DFT results

r²SCAN with HSE06 band edges run on VPd2 deposited on α-Ga2O3(11-20) (remark: this method failed its lab check) finished: electron injection barrier = 0.81 eV, hole injection barrier = 3.82 eV
r²SCAN+rVV10 with HSE06 band edges run on cubic BaS(100) with a cubic AlAs(100) overlayer finished: valence band offset (AlAs relative to BaS) = 0.01 eV, conduction band offset (AlAs relative to BaS) = -1.07 eV
r²SCAN+rVV10 run on Al-terminated Nb2AlC(0001)–TiN(001) interface finished: work of separation = 1.81 J/m2, work of adhesion (capped at twice the metal surface energy) = 1.81 J/m2, Young–Dupré contact angle = 89 degrees, interfacial spacing d = 2.11 Å
dielectric-dependent PBE0 run on a-Mg0.9B0.1O1.05 in contact with GaN (remark: a learned potential made the glass) finished: calculated dielectric film band gap (Eg) = 6.070 eV
r²SCAN+rVV10 run on orthorhombic Sb2S3(100) grown on tetragonal BaTe3(001) finished: work of separation = 0.22 J/m2, shortest film–substrate distance = 3.15 Å, potential step due to the interface dipole = -0.14 eV
r²SCAN with HSE06 band edges run on Ag on CdS(0001) (remark: this method failed a lab check: a barrier's change between two contacts on one III–V crystal; this method failed a lab check: a barrier's change between two nitrides or other such compounds on Si or Ge) finished: electron injection barrier = 0.24 eV, hole injection barrier = 1.92 eV; vs observed: Ag on CdS: Schottky barrier for electrons = 0.56 eV (300 K)
r²SCAN+rVV10 run on 4H-structured SiC(11−20)–CuAu(101) interface finished: interfacial spacing d = 2.05 Å
r²SCAN+rVV10 with HSE06 band edges run on tetragonal SnO(001) with a tetragonal ZrO2(100) overlayer finished: valence band offset (ZrO2 relative to SnO) = -2.92 eV, conduction band offset (ZrO2 relative to SnO) = 2.53 eV